{"formula": "α-PbO2-type polymorph of TiO2 with 1 W-for-Ti and 2 N-for-O substitutions in 16 f.u.", "case": "minimum-energy configuration among those examined, symmetry C2, at zero applied stress", "xc": "r2SCAN+rVV10", "remark": "not checked against measurements; the α-PbO2-type cell's phonons weren't tested", "average bond length d_av of Ti [Å]": 1.945, "effective coordination number (ECN) of titanium": 5.6, "average bond length d_av of W [Å]": 1.911, "effective coordination number (ECN) of tungsten": 5}
{"formula": "anatase TiO2 with 1 C for Ti in 16 formula units", "case": "stress-free, space group P1", "xc": "r2SCAN+rVV10", "remark": "not checked against measurements", "average bond length d_av of Ti [Å]": 1.933, "minimum bond length around Ti [Å]": 1.759, "effective coordination number (ECN) of titanium": 5.6, "largest titanium shift from the ideal position [Å]": 0.19, "average bond length d_av of C [Å]": 1.283, "minimum bond length around C [Å]": 1.253}
{"formula": "(Sc + V)-doped rutile TiO2 (16-f.u. cell, Ti sites substituted with 1 Sc and 1 V)", "case": "most stable of the configurations tested, unstressed, monoclinic Cm", "xc": "r2SCAN+rVV10", "remark": "not checked against measurements", "average bond length d_av of Ti [Å]": 1.951, "minimum bond length around Ti [Å]": 1.845, "effective coordination number (ECN) of titanium": 5.9, "largest titanium shift from the ideal position [Å]": 0.14, "average bond length d_av of V [Å]": 1.814, "minimum bond length around V [Å]": 1.754}
{"formula": "perovskite BaTiO3 with 1 Mg and 2 Nb both substituting for Ti per 8 formula units", "case": "most stable of the configurations tested, unstressed, monoclinic Cm", "xc": "r2SCAN+rVV10", "remark": "not checked against measurements", "average bond length d_av of Ti [Å]": 1.947, "minimum bond length around Ti [Å]": 1.838, "effective coordination number (ECN) of titanium": 5.1, "largest titanium shift from the ideal position [Å]": 0.21, "largest oxygen shift from the ideal position [Å]": 0.13}
{"formula": "anatase TiO2 with 1 O replaced by S in a supercell of 16 formula units", "case": "stress-free P1 structure", "xc": "r2SCAN+rVV10", "remark": "not checked against measurements", "average bond length d_av of Ti [Å]": 1.950, "effective coordination number (ECN) of titanium": 5.8}